Calculated properties

When ordered Sn$_{0.75}$Si$_{0.25}$ (space group I-42d) is calculated with DFT-r2SCAN, the ΔH$_{f}$ is 0.1 eV per atom.